Simulation summary

TiN(111), with a full layer of NH in the places of the next N, Cl atom (in ClF, which has no bond to the surface; bonded to F; accepting 2 H bonds from N) of reacted ClF3 (split into ClF2 (on Ti) and F (on Ti)), coverage 1.08 per nm² by PBEsol ΔSCF on r2SCAN+rVV10 geometries (remark: not checked against measurements; an idealized termination; other products may be lower; a charge-transfer final state, so the main line may lie higher) → core-level Cl 2p3/2 binding-energy shift (relative to Cl bonded to 3 F in gaseous ClF3, after adding the adsorbate-free surface's work function) -11.07 eV
adsorbate-free Si(100) with buckled Si-Si dimers in a p(2×2) arrangement, Cl atom (bonded to Si of the surface) of reacted TaCl5 (split into Cl4Ta (on Si) and Cl (on Si)), adsorption density 0.85 nm⁻² by PBEsol ΔSCF on r2SCAN+rVV10 geometries (remark: not checked against measurements; other products may be lower) → core-level Cl 2p3/2 binding-energy shift (relative to Cl bonded to Ta in gaseous TaCl5, a mean over 5 such atoms) -2.06 eV
a-Ta2O5 functionalized with OH at 4.7 groups/nm², Cl atom (in AlCl; bonded to Al) of the adsorbed product of the step O-H* + O-AlMeCl* → (O)2AlCl* + CH4 (earlier: AlMe2Cl monomer binds at O-H and loses Me as CH4), adsorption density 0.79 nm⁻² by PBEsol ΔSCF on r2SCAN+rVV10 geometries (remark: not checked against measurements; one small patch, and a learned potential made the glass; the surface is metastable, as it has a lower form; the product may have lower forms) → core-level Cl 2p3/2 binding-energy shift (relative to Cl bonded to Al in gaseous AlMe2Cl) -1.18 eV
adsorbate-free Ge(100) with buckled Ge-Ge dimers in a p(2×2) arrangement, Cl atom (bonded to Al; one of 2 alike) of intact adsorbed AlCl3, adsorption density 0.78 nm⁻² by r2SCAN ΔSCF on r2SCAN+rVV10 geometries (remark: not checked against measurements) → core-level Cl 2p3/2 binding-energy shift (relative to Cl bonded to Al in gaseous AlCl3) -2.83 eV, initial-state part of the Cl 2p3/2 shift (relative to Cl bonded to Al in gaseous AlCl3) -1.21 eV, final-state (screening) part of the Cl 2p3/2 shift (relative to Cl bonded to Al in gaseous AlCl3) -1.62 eV
hydroxylated w-ZnO(0001) with a bridging OH coverage of 5.6 nm⁻², Cl atom (bonded to 2 Zn of the surface) of reacted Cl2 (split into Cl (on Zn) and Cl (on O and Zn)), adsorption density 0.92 nm⁻² by r2SCAN ΔSCF on r2SCAN+rVV10 geometries (remark: not checked against measurements; the slab has an unscreened polarization field; other products may be lower) → core-level Cl 2p3/2 binding-energy shift (relative to Cl bonded to Cl in gaseous Cl2) -6.47 eV, initial-state part of the Cl 2p3/2 shift (relative to Cl bonded to Cl in gaseous Cl2) -4.15 eV, final-state (screening) part of the Cl 2p3/2 shift (relative to Cl bonded to Cl in gaseous Cl2) -2.32 eV
bare (110) face of In0.5Ga0.5As, Cl atom (bonded to Ga of the surface) of reacted SiCl4 (split into Cl3Si (on As) and Cl (on Ga)), adsorption density 0.69 nm⁻² by HSE06 ΔSCF on r2SCAN+rVV10 geometries (remark: not checked against measurements; the alloy is an ordered stand-in; other products may be lower) → core-level Cl 2p3/2 binding-energy shift (relative to Cl bonded to Si in gaseous SiCl4) -3.99 eV
pristine platinum (111) substrate, Cl atom (bonded to Mo, and to Pt of the surface; Cl-Mo 2.37 Å, Cl-surface Pt 2.53 Å) of intact adsorbed MoO2Cl2, adsorption density 0.94 nm⁻² by RPBE ΔSCF on r2SCAN+rVV10 geometries (remark: not checked against measurements; partly dissociated, with a bond stretched by over 18%) → core-level Cl 2p3/2 binding-energy shift (relative to Cl bonded to Mo in gaseous MoO2Cl2, after adding the adsorbate-free surface's work function) -2.68 eV
α-cristobalite SiO2(101) with 4.9 single silanols per nm², Cl atom (in Cl2HO3Si; bonded to Si; one of 2 alike) of the adsorbed product of the step O-SiHCl2* + O3 → O-SiCl2(OOOH)* (earlier: SiHCl3 binds at O-H and loses Cl as HCl), coverage 0.61 per nm² by r2SCAN ΔSCF on r2SCAN+rVV10 geometries (remark: not checked against measurements; the product may have lower forms) → core-level Cl 2p3/2 binding-energy shift (relative to Cl bonded to Si in gaseous SiHCl3) -0.53 eV, initial-state part of the Cl 2p3/2 shift (relative to Cl bonded to Si in gaseous SiHCl3) -0.02 eV, final-state (screening) part of the Cl 2p3/2 shift (relative to Cl bonded to Si in gaseous SiHCl3) -0.51 eV
bare 4H-polytype SiC(11-20), Cl atom (bonded to Si of the surface) of reacted BCl3 (split into BCl2 (on C and Si) and Cl (on Si)), adsorption density 0.93 nm⁻² by r2SCAN ΔSCF on r2SCAN+rVV10 geometries (remark: not checked against measurements; other products may be lower) → core-level Cl 2p3/2 binding-energy shift (relative to Cl bonded to B in gaseous BCl3) -2.68 eV, initial-state part of the Cl 2p3/2 shift (relative to Cl bonded to B in gaseous BCl3) -0.76 eV, final-state (screening) part of the Cl 2p3/2 shift (relative to Cl bonded to B in gaseous BCl3) -1.92 eV
fluorinated m-HfO2(001) with 7.6 bridging F/nm², Cl atom (bonded to Cl) of intact adsorbed Cl2, adsorption density 0.95 nm⁻² by r2SCAN ΔSCF on r2SCAN+rVV10 geometries (remark: not checked against measurements; one of several forms of this termination; the surface is metastable, as it has a lower form; less sure, as electrons probably drifted into a level that the hole pulls down) → core-level Cl 2p3/2 binding-energy shift (relative to Cl bonded to Cl in gaseous Cl2) -2.11 eV, final-state (screening) part of the Cl 2p3/2 shift (relative to Cl bonded to Cl in gaseous Cl2) -2.28 eV
bare Cu(111), Cl atom (bonded to Al, and to Cu of the surface; Cl-Al 2.20 Å, Cl-surface Cu 2.60 Å) of intact adsorbed Al2Cl6, coverage 1.14 per nm² by r2SCAN ΔSCF on r2SCAN+rVV10 geometries (remark: not checked against measurements; partly dissociated, with a bond stretched by over 18%; at best metastable, as a reacted form is lower) → core-level Cl 2p3/2 binding-energy shift (relative to Cl bonded to Al in gaseous Al2Cl6, after adding the adsorbate-free surface's work function) -2.76 eV, initial-state part of the Cl 2p3/2 shift (relative to Cl bonded to Al in gaseous Al2Cl6, after adding the adsorbate-free surface's work function) -0.01 eV, final-state (screening) part of the Cl 2p3/2 shift (relative to Cl bonded to Al in gaseous Al2Cl6, after adding the adsorbate-free surface's work function) -2.75 eV
pristine cobalt (0001) substrate, Cl atom (bonded to 3 Co of the surface) of the adsorbed product of the step BCl3 → BCl2* + Cl*, adsorption density 1.19 nm⁻² by r2SCAN ΔSCF on r2SCAN+rVV10 geometries (remark: not checked against measurements; the product may have lower forms) → core-level Cl 2p3/2 binding-energy shift (relative to Cl bonded to B in gaseous BCl3, after adding the adsorbate-free surface's work function) -3.18 eV, initial-state part of the Cl 2p3/2 shift (relative to Cl bonded to B in gaseous BCl3, after adding the adsorbate-free surface's work function) 0.28 eV, final-state (screening) part of the Cl 2p3/2 shift (relative to Cl bonded to B in gaseous BCl3, after adding the adsorbate-free surface's work function) -3.46 eV
hydroxylated monoclinic ZrO2(-111) surface (4.5 bridging OH/nm²), Cl atom (bonded to Cl, and to Zr of the surface; accepting an H bond from O) of intact adsorbed Cl2, adsorption density 0.75 nm⁻² by PBEsol ΔSCF on r2SCAN+rVV10 geometries (remark: not checked against measurements; at best metastable, as a reacted form is lower; a bond of the surface opens; less sure, as electrons probably drifted into a level that the hole pulls down) → core-level Cl 2p3/2 binding-energy shift (relative to Cl bonded to Cl in gaseous Cl2) -4.42 eV
clean (100) facet of the cubic polymorph of TaN (distorted structure), Cl atom (bonded to B) of intact adsorbed BCl3, adsorption density 0.65 nm⁻² by PBEsol ΔSCF on r2SCAN+rVV10 geometries (remark: not checked against measurements; the thin slab distorts; the surface is metastable, as it has a lower form; the slab is probably too thin, so it may be 0.4 eV off; a bond of the surface opens) → core-level Cl 2p3/2 binding-energy shift (relative to Cl bonded to B in gaseous BCl3, after adding the adsorbate-free surface's work function) -3.16 eV
bare (111) surface of cubic bixbyite In2O3, Cl atom (in ClF; bonded to F, and to O of the surface) of reacted ClF3 (split into ClF2 (on In and O) and F (on In)), adsorption density 0.56 nm⁻² by r2SCAN ΔSCF on r2SCAN+rVV10 geometries (remark: not checked against measurements; other products may be lower; less sure, as electrons probably drifted into a level that the hole pulls down) → core-level Cl 2p3/2 binding-energy shift (relative to Cl bonded to 3 F in gaseous ClF3) -3.82 eV, final-state (screening) part of the Cl 2p3/2 shift (relative to Cl bonded to 3 F in gaseous ClF3) -2.56 eV
hydroxylated α-Al2O3(1-102) (4.1 terminal OH/nm², 4.1 bridging OH/nm²), Cl atom (bonded to Hf, and to Al of the surface; accepting an H bond from O; one of 2 alike) of intact adsorbed HfCl4, adsorption density 0.82 nm⁻² by HSE06 ΔSCF on r2SCAN+rVV10 geometries (remark: not checked against measurements; a bond of the surface opens) → core-level Cl 2p3/2 binding-energy shift (relative to Cl bonded to Hf in gaseous HfCl4) -2.51 eV
clean Si0.5Ge0.5(100)-p(2×2) with buckled dimers, Cl atom (bonded to Si of the surface) of reacted BCl3 (split into BCl2 (on Ge) and Cl (on Si)), adsorption density 0.82 nm⁻² by HSE06 ΔSCF on r2SCAN+rVV10 geometries (remark: not checked against measurements; one random arrangement of the alloy; other products may be lower) → core-level Cl 2p3/2 binding-energy shift (relative to Cl bonded to B in gaseous BCl3) -3.08 eV
clean (101) face of TiO2 in the anatase structure, Cl atom (bonded to Al) of intact adsorbed AlCl3, adsorption density 0.86 nm⁻² by PBEsol ΔSCF on r2SCAN+rVV10 geometries (remark: not checked against measurements) → core-level Cl 2p3/2 binding-energy shift (relative to Cl bonded to Al in gaseous AlCl3) -2.21 eV
pristine tungsten (110) substrate, Cl atom (bonded to Si; one of 2 alike) of intact adsorbed Si2Cl6, adsorption density 0.88 nm⁻² by RPBE ΔSCF on r2SCAN+rVV10 geometries (remark: not checked against measurements; at best metastable, as a reacted form is lower; a charge-transfer final state, so the main line may lie higher) → core-level Cl 2p3/2 binding-energy shift (relative to Cl bonded to Si in gaseous Si2Cl6, after adding the adsorbate-free surface's work function) -1.16 eV
(111) facet of MgO, hydroxylated to 13.1 bridging OH per nm², Cl atom (in Cl3Ti; bonded to Ti; accepting an H bond from O; Cl-Ti 2.46 Å) of the adsorbed product of the step O-H* + TiCl4 → O-TiCl3* + HCl, adsorption density 1.09 nm⁻² by PBEsol ΔSCF on r2SCAN+rVV10 geometries (remark: not checked against measurements; the product may have lower forms) → core-level Cl 2p3/2 binding-energy shift (relative to Cl bonded to Ti in gaseous TiCl4) -5.39 eV
bare AlN(10-10), Cl atom (in Cl3Si; bonded to Si, and to Al of the surface; Cl-Si 2.14 Å, Cl-surface Al 2.42 Å) of the adsorbed product of the step Si2Cl6 → SiCl3* + SiCl3* (SiCl3 = trichlorosilyl), coverage 1.08 per nm² by HSE06 ΔSCF on r2SCAN+rVV10 geometries (remark: not checked against measurements; the product may have lower forms) → core-level Cl 2p3/2 binding-energy shift (relative to Cl bonded to Si in gaseous Si2Cl6) -0.72 eV
adsorbate-free CoSi2(111) cut to expose an intact Si-Co-Si sandwich layer, Cl atom (in Cl2OW; bonded to W) of reacted WOCl4 (split into Cl2OW (on Co and Si), Cl (on Si) and Cl (on Co and Si)), adsorption density 0.91 nm⁻² by r2SCAN ΔSCF on r2SCAN+rVV10 geometries (remark: not checked against measurements; other products may be lower) → core-level Cl 2p3/2 binding-energy shift (relative to Cl bonded to W in gaseous WOCl4, after adding the adsorbate-free surface's work function) -2.85 eV, initial-state part of the Cl 2p3/2 shift (relative to Cl bonded to W in gaseous WOCl4, after adding the adsorbate-free surface's work function) -0.56 eV, final-state (screening) part of the Cl 2p3/2 shift (relative to Cl bonded to W in gaseous WOCl4, after adding the adsorbate-free surface's work function) -2.29 eV
Ir(111) surface with a 1/4 ML (2×2) oxygen overlayer in fcc hollow sites, Cl atom (bonded to Sn; one of 2 alike) of intact adsorbed SnCl4, adsorption density 0.98 nm⁻² by r2SCAN ΔSCF on r2SCAN+rVV10 geometries (remark: not checked against measurements; at best metastable, as a reacted form is lower) → core-level Cl 2p3/2 binding-energy shift (relative to Cl bonded to Sn in gaseous SnCl4, after adding the adsorbate-free surface's work function) -2.82 eV, initial-state part of the Cl 2p3/2 shift (relative to Cl bonded to Sn in gaseous SnCl4, after adding the adsorbate-free surface's work function) -0.84 eV, final-state (screening) part of the Cl 2p3/2 shift (relative to Cl bonded to Sn in gaseous SnCl4, after adding the adsorbate-free surface's work function) -1.98 eV
clean β-Si3N4(0001) surface, Cl atom (in Cl4Si2; bonded to Si, and to Si of the surface; Cl-Si 2.22 Å, Cl-surface Si 2.33 Å) of reacted Si2Cl6 (split into Cl4Si2 (on N and Si) and 2 × Cl (on Si)), adsorption density 0.67 nm⁻² by PBEsol ΔSCF on r2SCAN+rVV10 geometries (remark: not checked against measurements; the surface is metastable, as it has a lower form; other products may be lower) → core-level Cl 2p3/2 binding-energy shift (relative to Cl bonded to Si in gaseous Si2Cl6) -0.43 eV